Computed values

compound; symmetry; case; method; remark; result
second intermediate in the aqueous cleavage of the Si-H bond of Si(OSiH3)3-H (a cluster model of silicon's native oxide) by HF2⁻; -; "3 further explicit waters, etchant at 1 mol/L, associative path; at this point: adduct"; B3LYP-D4/C-PCM; -; "r(Si–H_leaving) 1.484 Å; Si-F bond length (entering group) 1.748 Å; angle of the new bond relative to the bond to the leaving group 87 °"
dissociative electron attachment to gas-phase HOF yielding OF⁻ + H; -; -; PBE0-D3(BJ)//ωB97X-D3(BJ); not checked against measurements; 0 K thermochemical limit for the reaction 1.99 eV
Cl-terminated Si(100)-(2×1), one Cl per surface dimer atom; -; reaction Cl* + Ge2H6 → H* + GeH2(GeH3)Cl, A = 1.18 nm² per cell; optB88-vdW//r2SCAN+rVV10; r2SCAN+rVV10 missed its lab check on barriers; "activation barrier relative to the adsorbed state 1.42 eV; transition-state energy relative to the separated reactants 1.08 eV"
orthorhombic Sn₃Pd; #64; r2SCAN-relaxed structure, b < c < a; LAK + Boltzmann transport with a constant relaxation time; the same calculation in r2SCAN missed its lab check on Hall coefficients for a constant mean free path; "295 K ordinary Hall coeff. (low field, B along a, − for electrons, + for holes) -7.26 ×10⁻¹⁰ m³/C; 295 K ordinary Hall coeff. (low field, B along b, − for electrons, + for holes) 1.81 ×10⁻¹⁰ m³/C; weak-field ordinary Hall constant at 295 K for a c-axis field (positive if hole-like) -1.23 ×10⁻¹⁰ m³/C; ordinary RH at 295 K (low-field limit, directional average, negative if electron-like) -2.22 ×10⁻¹⁰ m³/C"
a-HfO₂ (6.7 OH/nm²); -; reaction O-H* + WF6 → O-WF5* + HF, A = 1.19 nm² per cell; HSE06-D3(BJ)//r2SCAN+rVV10; "r2SCAN+rVV10 missed its lab check on barriers; a higher saddle may lie on the way; a lower path may exist; one patch of a glass that a learned potential made"; transition-state energy relative to the separated reactants -1.31 eV
gas-phase reaction WCl5 + Si(NH2)4 → W(NHSi(NH2)3)Cl4 + HCl; -; "second reactant: a molecular model of an amino group; surface modeled: silicon nitride"; PBE0-D3(BJ)//ωB97X-D3(BJ) (ωB97X-V for some structures); "not checked against measurements; another of the model's groups binds in the highest saddle, which may lie too low; a far lower saddle may exist; strong spin-orbit coupling is left out"; transition-state enthalpy at 298 K (relative to the separated reactants, doublet path, step 2 of 2) -54.8 kJ/mol
the gas-phase ion-pair formation e⁻ + SO2(OH) → SO2⁺ + OH⁻ + e⁻; -; -; PBE0-D3(BJ)//ωB97X-D3(BJ); not checked against measurements; 0 K thermochemical limit for the reaction 11.99 eV
SiF₃–OSiH₃ + H2O (aqueous Si–O cleavage, SiO₂ cluster model); -; in neat water with 3 additional explicit waters, associative route; PBE0-D3(BJ)/SMD//B3LYP-D4; "this method missed its lab check; in ωB97M-V/SMD it lies below a neighboring minimum, so is no barrier from that side"; Gibbs free energy of the second transition state (H transfer) relative to the separated reactants at 25 °C 7.0 kJ/mol
parallel bilayer of HfS2 on ZrS2 with its upper layer shifted 7/12 of the cell's long diagonal from AbC CaB stacking; -; sites lettered from the bottom, anions in capitals, strained to a common lattice, AbC AbC is at 1/3; r2SCAN+rVV10; not checked against measurements; "E − E(AbC AbC) 24.32 meV per unit cell; vdW gap d_vdW (atomic plane to atomic plane) 3.169 Å; potential step (top vacuum minus bottom vacuum) 14.7 mV"
gas-phase dissociative electron attachment e⁻ + TaO(OMe)2 → Ta(OMe)2⁻ + O; -; -; ωB97M-V//ωB97X-D3(BJ); "not checked against measurements; a ground state's spin is unsure"; 0 K thermochemical limit for the reaction 7.24 eV
[Fe(C₂H₅NO₂)(OH)(H₂O)₄]²⁺ + C₂H₄NO₂⁻ = [Fe(C₂H₄NO₂)₂(H₂O)₂]⁺ + 3 H₂O (aqueous); -; ligand, in any protonation state: glycinate; PBE0-D3(BJ)/SMD//B3LYP-D4 with 12 explicit outer waters; "the same calculation in ωB97M-V/SMD missed its lab check; the method's mean absolute error on like measurements is 2.2 log units"; common logarithm of the equilibrium binding constant at 25 °C 9.0
bare Ru(0001) slab; -; "H2O adsorbed on a full inhibitor layer of bis(dimethylamino)dimethylsilane (bound by SiMe2(NMe2)2 → SiC6H17N2* + ½ H2; 1.9 per nm²), A = 1.57 nm² per cell"; transition-state theory on r2SCAN+rVV10; "this method missed its lab check on layers' densities and losses; the reference surface relaxed to a lower form"; "Arrhenius desorption activation energy of the intact molecule at 250 °C 0.37 eV; log10 of the attempt frequency for molecular desorption in s⁻¹ at 250 °C 14.9; log10 of the first-order rate constant for molecular desorption in s⁻¹ at 150 °C 10.5; log10 of the first-order rate constant for molecular desorption in s⁻¹ at 250 °C 11.4; log10 of the first-order rate constant for molecular desorption in s⁻¹ at 350 °C 11.9; log10 of the first-order rate constant for molecular desorption in s⁻¹ at 450 °C 12.3"
amorphous In-Ga-Zn oxide (In:Ga:Zn = 1:1:2); -; "Zn atom (bonded to 3 O; to 4 O without the defect; 2.57 Å from the defect) at an O vacancy holding two H (charge 0; as two H on metals; the missing O was bonded to 1 In and 3 Zn; nearest metals Zn at 1.8 Å, In at 2.1 Å, Zn at 2.1 Å, Zn at 2.6 Å and Zn at 3.5 Å)"; LAK on r2SCAN geometries; "such values missed their lab check; a learned potential made the glass"; C_Q (e²qQ/h) of ⁶⁷Zn 49.5 MHz
amorphous multicomponent oxide with In, Ga and Zn cations in a mole ratio of 1:3:6; -; "O atom (neighbours Ga at 1.87 Å (which has 3 O), Zn at 1.89 Å (3 O), Zn at 1.91 Å (4 O); 2.96 Å from the defect) at an O vacancy (charge +1; the missing O was bonded to 1 Ga and 3 Zn; nearest metals Zn at 1.8 Å, Ga at 1.8 Å, Zn at 2.4 Å, Zn at 2.7 Å and Zn at 3.3 Å)"; HSE06 on r2SCAN geometries; "not checked against measurements; a learned potential made the glass; this form is never the stable one in HSE06"; "contact hyperfine parameter for O-17 -52.0 MHz; principal value of A(¹⁷O) with the smallest magnitude -42.8 MHz; ¹⁷O hyperfine principal value (intermediate in magnitude) -43.2 MHz; ¹⁷O hyperfine tensor eigenvalue of greatest magnitude -70.0 MHz"
the gas-phase reaction [La(iPr)3]2 → 2 La(iPr)3; -; -; a collision-limit estimate on ωB97M(2)//PBE0-D3(BJ); not checked against measurements; "log10 of the upper limit to the high-pressure-limit rate constant (s⁻¹) at 200 °C 1.3; log10 of the upper limit to the high-pressure-limit rate constant (s⁻¹) at 300 °C 4.5; log10 of the upper limit to the high-pressure-limit rate constant (s⁻¹) at 400 °C 6.8"
electron-induced loss of a singly charged fluorine cation from gas-phase CHF₂OCH₃ leaving neutral CH₃OCHF and 2 free electrons; -; parent molecule: difluoromethyl methyl ether; B2GP-PLYP-D3(BJ)//ωB97X-D3(BJ); this method's mean absolute error is over its lab check's limit; 0 K thermochemical limit for the reaction 22.58 eV
a-InZnO (In:Zn = 2:1); -; "O atom (neighbours In at 2.13 Å (which has 5 O), In at 2.22 Å (5 O), In at 2.25 Å (5 O), In at 2.31 Å (6 O); 2.76 Å from the defect) at an O vacancy (charge +2; the missing O was bonded to 3 In; nearest metals In at 2.2 Å, In at 2.2 Å, In at 2.8 Å, In at 3.3 Å and In at 3.6 Å)"; r²SCAN; "not checked against measurements; a learned potential made the glass; includes a lasting rearrangement of the glass; without the cell's charged background, about 0.2 eV higher per unit of positive charge; with the core hole its sign may differ"; "O 1s BE shift (initial state only) vs. mean O BE of the defect-free film 1.27 eV; initial-state O 1s core-level shift (CLS) from the same atom's binding energy in the pristine structure 0.53 eV"
H-covered Si(001)-2×1, with its top layer of Ge; -; reaction H* + H* → H2(g) (recombinative desorption) with one atom from each of two neighbouring top atoms that aren't dimerised (GeH-H and GeH-H), 2.36 nm² cell; RPBE//r2SCAN+rVV10; not checked against measurements; "ΔE_rxn (separated products) -0.36 eV; ΔEr to the adsorbed product state, prior to desorption -0.34 eV; product desorption energy -0.02 eV"
gas-phase dissociative ionization e⁻ + SiCpF2 → SiF2 + Cp⁺ + 2 e⁻; -; -; r2SCAN-D4//ωB97X-D3(BJ); not checked against measurements; 0 K thermochemical limit for the reaction 9.40 eV
c-BN; -; W at an interstitial site, in the most stable geometry along its diffusion pathway; PBEsol; "a rival form or path lies close; not checked against measurements"; "defect relaxation volume in charge state +2 at EF = E_VBM 25.2 Å^3; relaxation volume at charge +2, Fermi level at the bottom of the conduction band 26.1 Å^3"
metal-insulator-metal stack (amorphous HfO₂, TiN(001) electrodes, O excess of 5.2 atoms/nm²); -; "O atom (bonded to 2 Ti at 1.85 to 2.08 Å and 1 Hf at 2.06 Å; 2.4 Å from the defect's centre; 1.5 Å outside the electrode's outer plane) at interstitial F (2.5 Å into the amorphous HfO2 from the electrode's outer plane) in a stack"; PBEsol ΔSCF on r2SCAN geometries; "atoms' shifts narrowly missed their lab check; one small model of the interface; the stack has a lower, rebuilt form; includes a wider rearrangement of the stack; atoms move off their sites; the shift's zero is unsure by a few tenths of an eV"; "O 1s XPS chemical shift from the mean binding energy 3–5.5 Å from the metal electrode in defect-free amorphous HfO₂ -0.69 eV; initial-state contribution to the O 1s core-level shift relative to the average line 3 to 5.5 Å from the metal in defect-free amorphous HfO₂ 0.14 eV; core-hole screening contribution to the O 1s binding energy shift, referenced to the average over sites 3–5.5 Å from the metal in defect-free a-HfO₂ -0.83 eV"
isolated slab with 3 metal-atom layers built from bulk ferroelectric Pca21 Hf₀.₅Zr₀.₅O₂ in the (111) orientation; -; polar axis c, Hf and Zr in alternate planes, in-plane lattice relaxed, with areas as cut, bare; one-shot HSE06 on r2SCAN+rVV10 orbitals and geometries; not checked against measurements; parent bulk phase energy with the monoclinic (P21/c) bulk set to zero 66.1 meV per cation
breaking of the Al-N bond in [Al(OH)₃-NH₂]⁻ (a model cluster for AlN under alkaline conditions) by H₃PO₄ in aqueous solution; -; 3 additional explicit H₂O, etchant at 1 mol L⁻¹, path starting with binding of the new group at the metal center; ωB97M-V/SMD//B3LYP-D4; "this method missed its lab check; the metal has fewer neighbors than in many solids, so may react far more easily than its film; the metal may hold too few waters; ωB97M-V's barriers on metals are below measured ones"; "in vacuo electronic energy contribution to the free energy of activation at 25 °C 13.5 kJ/mol; implicit solvation contribution to the free energy barrier at 25 °C 28.4 kJ/mol; ZPE contribution to ΔG‡ at 25 °C -14.8 kJ/mol; thermal correction to ΔH‡ at 25 °C (ZPE not included) 3.7 kJ/mol; −TΔS‡ at 25 °C -8.9 kJ/mol"
polar orthorhombic (Pca21) ZrO₂ with Ba on 6.25% of the cation sites and W on 6.25% of the cation sites; -; σ = 0, Zr₂₈Ba₂W₂O₆₄ SQS (one configuration), monodomain, direction 1 = longest axis, direction 3 = +P defined from the fluorite structure; HSE06; "not checked against measurements; the polar phase is strongly distorted; functionals disagree widely"; piezoelectric coefficient e33 -3.21 C m⁻²
wurtzite-type GaN with zinc substituted on 16.7% and titanium on 16.7% of the cation sites; -; (0001) epitaxial film, 0% biaxial strain, alloy modeled by one Ga₃₂Zn₈Ti₈N₄₈ SQS; r2SCAN+rVV10; -; "mass density 5.702 g/cm3; effective polar phonon frequency (⊥ c) 533 cm⁻¹; effective polar phonon frequency along c 494 cm⁻¹"
low-density a-InGaZnO₄ (ρ = 5.53 g/cm³); -; "In atom (neighbours O at 2.10, 2.11, 2.17 and 2.24 Å; nearest metal Ga at 2.99 Å; 1.77 Å from the defect) with the most spin in its sphere at an O vacancy (charge +1; the missing O was bonded to 3 In and 1 Ga; nearest metals In at 1.8 Å, Ga at 2.0 Å, In at 2.5 Å, In at 2.6 Å and Zn at 3.2 Å)"; r²SCAN; "a learned potential made the glass; this form is never the stable one in HSE06"; "local s spin magnetization inside the PAW sphere 0.060 electrons; p-orbital spin population in the atom's PAW sphere 0.064 electrons; d-projected spin population within the atomic PAW sphere 0.013 electrons"
a-Al₂O₃ (7.2 OH/nm²); -; "reaction O-[C4H12NSi]* + MoO2Br2 → O-MoOBr2(O[C4H12NSi])* at a full inhibitor layer of bis(dimethylamino)dimethylsilane (bound by SiMe2(NMe2)2 + H* → SiC4H12N* + C2H7N; 1.8 per nm²), A = 1.11 nm² per cell"; rev-vdW-DF2//r2SCAN+rVV10; "not checked against measurements; from a constrained structure, not a true saddle; one patch of a glass that a learned potential made; the slab has a lower form"; "transition-state energy relative to the separated reactants 1.27 eV; activation barrier relative to the adsorbed state 2.30 eV"
WS₂ bilayer in the fully eclipsed AA configuration (AbA AbA); -; under a normal load of 4 GPa, stacking sequence read from the bottom, uppercase = anion; rev-vdW-DF2; "not checked against measurements; sensitive to the choice of valence shells"; "ΔH relative to AbA BcB 192.29 meV per unit cell; vdW gap d_vdW (atomic plane to atomic plane) 3.291 Å"
Rh; Fm-3m; randomly placed interstitial C atoms, 2.9 per 100 lattice sites; r2SCAN on PBEsol geometries; -; "approximate Rh share of the projected DOS at the Fermi level 100 %; approximate C share of the projected DOS at the Fermi level 0.0 %"
bare GaN(10-10); -; -; HSE06//r2SCAN+rVV10; a thin slab's edges, which may be those of its other face; "E_VBM vs. vacuum level -6.27 eV; CBM energy relative to vacuum -3.45 eV"
[Sb(HO₂)₃(OH)₃]- in aqueous media; -; "octahedral, singlet, ligand bound by 3 O, protonated at O ×3; ligand, in any protonation state: peroxide"; B3LYP-D4/C-PCM with no outer waters; -; largest harmonic wavenumber 3774 cm⁻¹
Ta substitutionals on Si sites at the (011) TB in C54 TiSi₂; -; 0.88 nm⁻² solute, setting a < b < c; PBEsol + Landauer transport; "the same calculation in r2SCAN missed its lab check on pure metals' clean boundaries; may not be converged"; "change in specific resistance relative to the clean grain boundary 0.292 fΩ m²; resistance–area product (RA) 1.08 fΩ m²; R̄ 39.7 %; areal Landauer conductance 0.3689 ×10¹⁵ S/m²"